According to r²SCAN-D4//ωB97X-D3(BJ), the gas-phase DI channel e⁻ + LaBr2(NH2) → 2e⁻ + LaBr(NH2)⁺ + Br (remark: not checked against measurements) has a thermochemical threshold energy at 0 K of 10.11 eV.
According to PBE0-D3(BJ)//ωB97X-D3(BJ), the gas-phase DI channel e⁻ + HfCl3(OSiH3) → 2e⁻ + HfCl2(OSiH3)⁺ + Cl (remark: not checked against measurements) has a thermochemical threshold energy at 0 K of 12.48 eV.
According to B2GP-PLYP-D3(BJ)//ωB97X-D3(BJ), the electron-impact fragmentation of WSCl4 gas into the cation WSCl3⁺ and the atomic anion Cl⁻ (remark: not checked against measurements) has a thermochemical threshold energy at 0 K of 7.05 eV.
At the ωB97M-V//ωB97X-D3(BJ) level, electron-impact dissociative attachment of ZrHF3 gas forming ZrHF2 and F⁻ (remark: not checked against measurements) shows a thermochemical threshold energy at 0 K of 3.49 eV.